formula	symmetry	system	functional	remark	result
anti-bixbyite Be3P2	-	Mg_{Be}, 1 in 24	DFT-LDA	doubtful: it includes the strain energy of another functional's geometry	substitutional energy -0.08 eV
ordered Sn0.375Si0.125Ge0.5	#215	-	PET-MAD-S 1.6 (machine-learned potential)	-	formation energy referenced to the F-43m phases of SiGe and SnGe 29.66 meV per atom